With r2SCAN+rVV10, we obtain for a 4-atom Ag cluster on bare θ-TaN(0001), ending in Ta (lowest form found, unreacted with the surface) (remark: this method missed its lab check; the program warned about an electronic state; the slab's magnetism may be an artefact) an Eb/n relative to isolated adatoms (positive = attractive) of 0.03 eV, a detachment energy of one atom to an isolated adatom of 0.10 eV, a formation energy per atom relative to the bulk metal of -0.34 eV, a per-atom atomization energy of the supported cluster, to free atoms and the bare surface of 3.51 eV and a reaction energy for dissociation into adsorbed fragments of 2 and 2 atoms of 0.17 eV.
With r2SCAN+rVV10, we obtain for Ru4 cluster adsorbed on clean IrO2(110) (lowest form found, unreacted with the surface) (remark: this method missed its lab check; may include a change of the surface itself; the thin slab distorts) an Eb/n relative to isolated adatoms (positive = attractive) of 1.11 eV and a detachment energy of one atom to an isolated adatom of 2.10 eV.
With PBEsol, we obtain for a 5-atom Ir cluster on bare TiC(100) (lowest form found, unreacted with the surface) (remark: the same calculation in r2SCAN+rVV10 missed its lab check; a larger cell may hold a lower, longer shape; rests on an intact structure that is metastable against reacting with the surface) an Eb/n relative to isolated adatoms (positive = attractive) of 1.02 eV, a detachment energy of one atom to an isolated adatom of 1.38 eV, a formation energy per atom relative to the bulk metal of 1.40 eV, a per-atom atomization energy of the supported cluster, to free atoms and the bare surface of 6.97 eV and a reaction energy for dissociation into adsorbed fragments of 3 and 2 atoms of 1.57 eV.
With RPBE, we obtain for 4-atom Bi nucleus on a W(110) substrate (lowest form found, unreacted with the surface) (remark: the same calculation in r2SCAN+rVV10 missed its lab check; a larger cell may hold a lower, longer shape) an Eb/n relative to isolated adatoms (positive = attractive) of -0.12 eV, a detachment energy of one atom to an isolated adatom of -0.19 eV, a per-atom atomization energy of the supported cluster, to free atoms and the bare surface of 3.65 eV and a reaction energy for dissociation into adsorbed fragments of 2 and 2 atoms of -0.23 eV.
With HSE06+D3(BJ)//r2SCAN+rVV10, we obtain for Ti6 cluster adsorbed on clean MgO(100) (lowest form found, unreacted with the surface) (remark: the same calculation in r2SCAN+rVV10 missed its lab check) an Eb/n relative to isolated adatoms (positive = attractive) of 1.10 eV, a per-atom atomization energy of the supported cluster, to free atoms and the bare surface of 2.87 eV and a reaction energy for dissociation into adsorbed fragments of 4 and 2 atoms of 2.08 eV.
With RPBE, we obtain for a 4-atom Ag cluster on Ru(0001), with a full layer of H in fcc hollows (lowest form found, unreacted with the surface) (remark: the same calculation in r2SCAN+rVV10 missed its lab check) an Eb/n relative to isolated adatoms (positive = attractive) of 0.37 eV, a detachment energy of one atom to an isolated adatom of 0.58 eV, a formation energy per atom relative to the bulk metal of 0.53 eV, a per-atom atomization energy of the supported cluster, to free atoms and the bare surface of 1.48 eV and a reaction energy for dissociation into adsorbed fragments of 2 and 2 atoms of 1.22 eV.
Calculations on a 4-atom Ru cluster on bare rutile TiO2(110) (lowest form found, unreacted with the surface) with rev-vdW-DF2 (remark: the same calculation in r2SCAN+rVV10 missed its lab check; depends on the slab's thickness) yield an Eb/n relative to isolated adatoms (positive = attractive) of 1.78 eV, a detachment energy of one atom to an isolated adatom of 2.76 eV, a formation energy per atom relative to the bulk metal of 2.63 eV, a per-atom atomization energy of the supported cluster, to free atoms and the bare surface of 4.53 eV and a reaction energy for dissociation into adsorbed fragments of 2 and 2 atoms of 1.93 eV.
Calculations on a supported W_5 cluster on a single layer of MoS2 (lowest form found, unreacted with the surface) with r2SCAN+rVV10 (remark: this method missed its lab check; rests on an intact structure that is metastable against reacting with the surface) yield an Eb/n relative to isolated adatoms (positive = attractive) of 2.90 eV, a detachment energy of one atom to an isolated adatom of 3.76 eV, a formation energy per atom relative to the bulk metal of 3.53 eV, a per-atom atomization energy of the supported cluster, to free atoms and the bare surface of 4.82 eV and a reaction energy for dissociation into adsorbed fragments of 3 and 2 atoms of 5.72 eV.
With PBEsol, we obtain for 3-atom Ti nucleus on an Ir(111) substrate (lowest form found, unreacted with the surface) (remark: the same calculation in r2SCAN+rVV10 missed its lab check) an Eb/n relative to isolated adatoms (positive = attractive) of -0.31 eV, a detachment energy of one atom to an isolated adatom of -0.49 eV, a formation energy per atom relative to the bulk metal of -1.05 eV and a per-atom atomization energy of the supported cluster, to free atoms and the bare surface of 6.87 eV.
With r2SCAN+rVV10, we obtain for Cu6 cluster adsorbed on clean TiN(100) (lowest form found, unreacted with the surface) (remark: this method missed its lab check) an Eb/n relative to isolated adatoms (positive = attractive) of 1.13 eV, a detachment energy of one atom to an isolated adatom of 1.51 eV, a formation energy per atom relative to the bulk metal of 1.05 eV, a per-atom atomization energy of the supported cluster, to free atoms and the bare surface of 3.09 eV, a reaction energy for dissociation into adsorbed fragments of 4 and 2 atoms of 2.15 eV and a reaction energy for dissociation into adsorbed fragments of 3 and 3 atoms of 2.54 eV.
Calculations on a 3-atom Sb cluster on bare α-Al2O3(0001) (lowest form found, unreacted with the surface) with PBEsol (remark: the same calculation in r2SCAN+rVV10 missed its lab check; the flat form isn't level) yield an Eb/n relative to isolated adatoms (positive = attractive) of 1.42 eV, a detachment energy of one atom to an isolated adatom of 1.88 eV and a per-atom atomization energy of the supported cluster, to free atoms and the bare surface of 2.58 eV.
Calculations on a supported W_6 cluster on a single layer of WSe2 (lowest form found, unreacted with the surface) with PBEsol (remark: the same calculation in r2SCAN+rVV10 missed its lab check; rests on an intact structure that is metastable against reacting with the surface) yield an Eb/n relative to isolated adatoms (positive = attractive) of 4.24 eV, a detachment energy of one atom to an isolated adatom of 5.97 eV and a reaction energy for dissociation into adsorbed fragments of 4 and 2 atoms of 6.97 eV.
With PBEsol, we obtain for Ru_n (n = 2) on an α-cristobalite SiO2(101) slab carrying 4.9 surface Si-CH3 units per nm² (lowest form found, unreacted with the surface) (remark: the same calculation in r2SCAN+rVV10 missed its lab check; rests on an intact structure that is metastable against reacting with the surface; its magnetic state differs between methods; the flat form isn't level) an Eb/n relative to isolated adatoms (positive = attractive) of 0.93 eV, a detachment energy of one atom to an isolated adatom of 1.85 eV, a formation energy per atom relative to the bulk metal of 5.26 eV and a per-atom atomization energy of the supported cluster, to free atoms and the bare surface of 2.51 eV.
Calculations on a 3-atom Sb cluster on bare β-Mo2N(001) (lowest form found, unreacted with the surface) with RPBE (remark: the same calculation in r2SCAN+rVV10 missed its lab check) yield an Eb/n relative to isolated adatoms (positive = attractive) of -0.59 eV, a detachment energy of one atom to an isolated adatom of -0.18 eV and a per-atom atomization energy of the supported cluster, to free atoms and the bare surface of 3.23 eV.
Calculations on Ir_2/CoSi2(111) (bare, Si-Co-Si-terminated) (lowest form found, including any reaction with the surface) with r2SCAN+rVV10 (remark: this method missed its lab check; it reacts with the surface, and a lower structure may well be missing) yield an Eb/n relative to isolated adatoms (positive = attractive) of -0.87 eV, a formation energy per atom relative to the bulk metal of 0.48 eV and a per-atom atomization energy of the supported cluster, to free atoms and the bare surface of 7.10 eV.
With RPBE, we obtain for 6-atom In nucleus on a Mo(110) substrate (lowest form found, unreacted with the surface) (remark: the same calculation in r2SCAN+rVV10 missed its lab check; a larger cell may hold a lower, longer shape) an Eb/n relative to isolated adatoms (positive = attractive) of 0.14 eV, a detachment energy of one atom to an isolated adatom of 0.18 eV, a per-atom atomization energy of the supported cluster, to free atoms and the bare surface of 2.71 eV, a reaction energy for dissociation into adsorbed fragments of 4 and 2 atoms of 0.17 eV and a reaction energy for dissociation into adsorbed fragments of 3 and 3 atoms of 0.25 eV.